Calculations on the (11-20) facet of CuTiGe (#186) (film 6.1 angstroms in thickness) with DFT (PBEsol) yield a DOS within ~0.2 eV of E_F of 0.812 states/eV per atom.